## L11 PdPt (R-3m)
DFT-r2SCAN results
formation energy from the elements: -0.04 eV per atom

## ordered In₀.₅Ga₀.₅Bi (I-42d, tetragonal)
r²SCAN+rVV10 results
formation energy from the elements: -0.01 eV per atom

## In₂Hf₆N (Fm-3m, cubic)
DFT-r2SCAN results
formation energy from the elements: -0.56 eV per atom

## BeNi₆Si (P4/mmm, tetragonal)
DFT-r2SCAN results
formation energy from the elements: -0.29 eV per atom

## GaCu₂Sr (R-3m, rhombohedral)
DFT-r2SCAN results
formation energy from the elements: -0.28 eV per atom

## Ba2TiSi2O8 (P4bm)
DFT-PBEsol results
formation energy from the elements: -3.10 eV per atom

## Mn₃O₂F₄ (P4₂/mnm, tetragonal)
r²SCAN+U results
formation energy from the elements: -2.55 eV per atom

## Ti6VO12 (R-3)
DFT-r2SCAN results
formation energy from the elements: -3.18 eV per atom

## In₃NbTi₄ (I4/mmm, tetragonal)
DFT-r2SCAN results
formation energy from the elements: -0.23 eV per atom

## InScTe₃ (R3m, rhombohedral)
r²SCAN+rVV10 results
formation energy from the elements: -0.86 eV per atom

## FeC3O3S (P-1)
DFT-r2SCAN results
formation energy from the elements: -0.67 eV per atom

## CdZn4Te5 (P3m1)
r²SCAN+rVV10 results
formation energy from the elements: -0.51 eV per atom

## Ba3Ta4O12 (Im-3m)
DFT-r2SCAN results
formation energy from the elements: -3.21 eV per atom

## Au₃Pd₂Y₃ (P-62m, hexagonal)
DFT-r2SCAN results
formation energy from the elements: -0.92 eV per atom

## CuNdSb₂ (P4/nmm, tetragonal)
DFT-r2SCAN results
formation energy from the elements: -0.77 eV per atom

## ordered Cd₀.₂₅Zn₀.₇₅S (P-43m, cubic)
HSE06+D3 results
formation energy from the elements: -0.89 eV per atom

## BaNb2O6 (Pbam)
DFT-HSE06 results
formation energy from the elements: -2.96 eV per atom

## Sn₃Ca₅O (I4/mcm, tetragonal)
DFT-HSE06 results
formation energy from the elements: -1.14 eV per atom

## Sr2Ta2O7 (Cmcm)
DFT-HSE06 results
formation energy from the elements: -3.15 eV per atom

## ordered Sn₀.₇₅Ge₀.₂₅O₂ (Immm, orthorhombic)
r²SCAN+rVV10 results
formation energy from the elements: -1.91 eV per atom

## BeHgSi₂N₄ (I-4, tetragonal)
DFT-r2SCAN results
formation energy from the elements: -0.68 eV per atom

## Zr₈C₃O₂ (R-3m, rhombohedral)
DFT-r2SCAN results
formation energy from the elements: -1.42 eV per atom

## Co2AlSi2 (P-3m1)
DFT-r2SCAN results
formation energy from the elements: -0.45 eV per atom

## ordered ZnSe₀.₂S₀.₈ (I-4, tetragonal)
HSEsol results
formation energy from the elements: -0.95 eV per atom

## Sr5Bi3O (Pnma)
r²SCAN+rVV10 results
formation energy from the elements: -1.52 eV per atom

## Sc₄Sb₃Te (P6₃/mmc, hexagonal)
r²SCAN+rVV10 results
formation energy from the elements: -1.21 eV per atom

## Ba2YbNbO6 (Fm-3m)
DFT-r2SCAN results
formation energy from the elements: -3.30 eV per atom

## CuHfGeAs (P4/nmm, tetragonal)
DFT-r2SCAN results
formation energy from the elements: -0.56 eV per atom

## InCd₂AgBa₃ (Cmcm, orthorhombic)
DFT-r2SCAN results
formation energy from the elements: -0.37 eV per atom

## Ag₂GeSeS₂ (Cc, monoclinic)
DFT-r2SCAN results
formation energy from the elements: -0.27 eV per atom

## GaBeCuSe₃ (Cc, monoclinic)
DFT-r2SCAN results
formation energy from the elements: -0.67 eV per atom

## In₂Ca₂O₅ (Pnma, orthorhombic)
DFT-HSE06 results
formation energy from the elements: -2.20 eV per atom